{"compound": "triclinic NaAgI₆", "space_group": "P1̄", "system": "+1.5% biaxial strain in the (001) plane", "method": "HSE06", "longest distance from I to its first shell of neighbours [Å]": 2.721, "strain normal to the (001) plane [%]": -1.853}